rev-vdW-DF2 gives the reaction COOH* → CO2* + H* on Mo(111) (remark: not checked against measurements) a reaction energy with each species adsorbed separately of -1.06 eV.

optB88-vdW//rev-vdW-DF2 gives the reaction CCCCO* → CCC* + CO* on Ru(10-11) (remark: not checked against measurements) a reaction energy with each species adsorbed separately of -0.76 eV.